Computed values

When Ta4WRu (Cmmm) is calculated with r2SCAN, the rms Fermi velocity is 7.00 10⁵ m/s, the ħω_p,a is 5.89 eV, the plasma frequency for light polarized along b is 4.31 eV and the plasma energy along the c direction is 5.60 eV.
When the germanium(II) telluride (001) surface (Pnma) is calculated with r2SCAN+D4, the specific surface energy is 0.3 J/m².